Calculated properties

Q: What does r2SCAN on HSE06 geometries give for interstitial Pt in zinc-blende GaAs (F-43m) (charge +1, spin 1/2, about C1 symmetry, nucleus: As with 4 Ga at 2.41 to 2.47 Å, 3.93 Å from the atom with the most spin) (remark: the isotropic part lacks core polarization; in a test radical the isotropic part was over 25% off the all-electron value)?
A: The isotropic part of the ⁷⁵As hyperfine interaction is 19.8 MHz and the ⁷⁵As anisotropic hyperfine constant b (A∥ = a + 2b) is 11.8 MHz.